Simulation summary

r²SCAN predicts that silicon on the hafnium site near the interface of a-HfO2 on a-InGaZn4O7 (distance to interface 1 = 1.2 Å, in a-HfO2, O coordination number 5) (remark: one site in one model; shallow levels aren't counted; includes a wider rearrangement of the stack) has a stable defect charge from VBM to CBM of amorphous InGaZn4O7 of 0.00 e.